Computed values

Q: What does DFT (PBEsol) give for intermetallic Cr3Pd2 (space group I4/mmm, no. 139)?
A: The volume per atom is 12.6 Å³/atom.

Q: What does hybrid DFT (HSE06) give for a neutral P vacancy defect (Vac_P) (next to 1 Nb and 5 Ta) in Ta4NbWP6 (tantalum niobium tungsten phosphide) (space group Imm2, no. 44) (supercell size: 36 atoms, reference: pure elements) (remark: doubtful: it includes the strain energy of another functional's geometry)?
A: The energy of formation is 4.90 eV.

Task: estimate the hybrid DFT (HSE06) result for LiSb3O4Cl2 (space group Amm2, no. 38).
Answer: calculated minimum vertical band gap 3.489 eV

Q: What does DFT (r2SCAN) give for the (110) face of RbUAuTe3 (rubidium uranium gold telluride) (space group Cmcm, no. 63) (film 8.3 angstroms in thickness)?
A: The electron affinity (EA) is 3.91 eV.